Computed values

Formula & Symmetry & Theory & Largest site-resolved magnetic moment [Bohr magnetons] & Saturation magnetic polarisation J$_s$ [T] & Energy advantage of parallel spin alignment over the best alternative arrangement [meV per magnetic atom] \\
\hline
Co$_2$H$_6$La & Cmmm & r²SCAN & 1.41 & 0.00 & -99 \\
GdO$_6$RuSr$_2$ & P2$_1$/c & r²SCAN & 6.82 & 0.00 & -34 \\